| Crystal | Space group | Theory | 400–700 nm absorption cross section per volume of a sphere in water in the small-particle limit [μm²/μm³] | 700–1350 nm absorption cross section per volume of a sphere in water in the small-particle limit [μm²/μm³] |
|---|---|---|---|---|
| Ba2SrZn3 | P4/mmm | DFT (r2SCAN) | 39 | 7.2 |